| Compound | Symmetry | Case | Functional | Remark | Result |
|---|---|---|---|---|---|
| Ba2Au2Zn intermetallic | C2/m | (001) biaxial strain, ε = +0.8% | r2SCAN meta-GGA | - | longest Ba bond length in the first coordination shell 3.581 angstrom; perpendicular strain ε_⊥ along the (001) normal -0.993 % |
| Ba2SrTi3O9 | Amm2 | -4.5% biaxial strain in the (010) plane | GGA-PBEsol | - | longest Ba bond length in the first coordination shell 2.923 angstrom; perpendicular strain ε_⊥ along the (010) normal 2.679 % |
| barium bismuth oxide (Ba2Bi2O7) | C2/m | (010) biaxial strain, ε = -1.2% | r2SCAN meta-GGA | - | longest Ba bond length in the first coordination shell 2.754 angstrom; perpendicular strain ε_⊥ along the (010) normal 1.520 % |
| BaSi2 | P4332 | +2.4% biaxial strain in the (001) plane | HSE06 hybrid DFT | doubtful: two programs disagree under PBEsol | longest Ba bond length in the first coordination shell 3.458 angstrom |
| barium palladium sulfide (BaPdS2) | Cmcm | (001) biaxial strain, ε = -3% | HSE06 hybrid DFT | - | longest Ba bond length in the first coordination shell 3.433 angstrom; perpendicular strain ε_⊥ along the (001) normal 1.865 % |
| BaAs3 | C2/m | -1% uniaxial strain along [001] | r2SCAN meta-GGA | - | longest Ba bond length in the first coordination shell 3.780 angstrom; mean transverse normal strain 0.258 % |
| ordered Ba0.5Ca0.5ZnSn | Imm2 | - | r2SCAN meta-GGA | - | longest Ba bond length in the first coordination shell 3.570 angstrom |
| BaSr2Hg4 | Immm | - | r2SCAN meta-GGA | - | longest Ba bond length in the first coordination shell 3.843 angstrom |
| barium indium oxide (Ba2In2O5) | Ima2 | -2% strain applied along the [010] axis | r2SCAN meta-GGA | - | longest Ba bond length in the first coordination shell 2.894 angstrom; mean transverse normal strain 0.648 % |
| BaCuO2 | Cmmm | +1.6% uniaxial strain along [010] | r2SCAN meta-GGA | - | longest Ba bond length in the first coordination shell 2.887 angstrom; mean transverse normal strain -0.372 % |
| ordered Ba0.25Sr0.75PtTe | C2/m | +0.5% strain applied along the [010] axis | r2SCAN meta-GGA | - | longest Ba bond length in the first coordination shell 3.528 angstrom; mean transverse normal strain -0.187 % |
| alpha-BaCu2Se2 | - | - | r2SCAN meta-GGA | - | longest Ba bond length in the first coordination shell 3.661 angstrom |
| BaLaZnNbO6 | P1 | -2% strain applied along the [001] axis | GGA-PBEsol | - | longest Ba bond length in the first coordination shell 3.157 angstrom; mean transverse normal strain 0.732 % |
| BaNb2O6 | Pmma | -0.8% biaxial strain in the (010) plane | r2SCAN meta-GGA | - | longest Ba bond length in the first coordination shell 2.830 angstrom; perpendicular strain ε_⊥ along the (010) normal 0.194 % |
| barium yttrium carbide (Ba5YC6) | C2/m | at p = 3 GPa | GGA-PBEsol | doubtful: the result may have an error that comes from the set-up or the analysis | longest Ba bond length in the first coordination shell 3.031 angstrom |
| barium mercury arsenide (Ba2HgAs2) | Cmc21 | (001) biaxial strain, ε = -2.4% | HSE06 hybrid DFT | - | longest Ba bond length in the first coordination shell 3.466 angstrom |